Computed values

r2SCAN meta-GGA run on Hf₆TiC₇ (R3̄m), Hᵢ× center, supercell size: 42 atoms finished: maximum host-atom displacement Δr_max = 0.113 angstrom
r2SCAN meta-GGA run on CaAgF₄ (C2/c), Fᵢ× center, supercell size: 24 atoms finished: maximum host-atom displacement Δr_max = 0.989 angstrom
r2SCAN meta-GGA run on Lu₂O₂Se (lutetium oxyselenide) (P6₃/mmc), Oᵢ× center, supercell size: 30 atoms finished: maximum host-atom displacement Δr_max = 0.478 angstrom
r2SCAN meta-GGA run on MgPt₅Ag₂ (C2/m), Bᵢ× center, supercell size: 32 atoms finished: maximum host-atom displacement Δr_max = 0.144 angstrom
r2SCAN+D3(BJ) run on TlAu3O6 (C2/m), neutral He interstitial, 30-atom cell finished: maximum host-atom displacement Δr_max = 0.084 angstrom
r2SCAN meta-GGA run on In₄Ga₂As₃Sb₃ (P3m1), Sbᵢ× center, supercell size: 36 atoms finished: maximum host-atom displacement Δr_max = 2.217 angstrom
r2SCAN meta-GGA run on In₂GaP₃ (P4̄m2), Hᵢ× center, supercell size: 24 atoms finished: maximum host-atom displacement Δr_max = 1.176 angstrom
r2SCAN meta-GGA run on Zr₂NiAu₃Al₂ (P3m1), Cᵢ× center, supercell size: 32 atoms finished: maximum host-atom displacement Δr_max = 0.220 angstrom
r2SCAN+D3(BJ) run on YSb₄Te₇ (P3̄m1), Hᵢ× center, supercell size: 36 atoms finished: maximum host-atom displacement Δr_max = 0.716 angstrom
r2SCAN meta-GGA run on Au₂Ag (Cmcm), Agᵢ× center, supercell size: 36 atoms finished: maximum host-atom displacement Δr_max = 1.184 angstrom
r2SCAN meta-GGA run on Ti₄ZnN₂ (Cmcm), Cᵢ× center, supercell size: 42 atoms finished: maximum host-atom displacement Δr_max = 0.386 angstrom
GGA-PBEsol run on InAl₅N₄P₂ (Cm), V_Al× center (site 1 of 5), supercell size: 36 atoms finished: maximum host-atom displacement Δr_max = 0.665 angstrom